Calculated properties

Crystal, System, Functional, Remark, "Hf 4f7/2 binding energy (referenced to the vacuum level of the adsorbate-free surface, calibrated to one measured line) [eV]"
hydroxylated (-111) face of monoclinic-phase HfO2 bearing 2.3 terminal and 2.3 bridging OH groups per square nanometer, "surface Hf atom (bonded to 6 O, and to O of the adsorbate; 1.9 Å below the adsorbate-free surface's top heavy atom; one of 2 alike) beside intact adsorbed CoCp(CO)2, 0.76 nm⁻² coverage", PBEsol ΔSCF on r²SCAN+rVV10 geometries, "its lab check passed, but had no case like this; its calibration, in a metal, may not carry over; a bond of the surface opens; less sure, as electrons probably drifted into a level that the hole pulls down; less sure for a transition metal in a compound", 21.11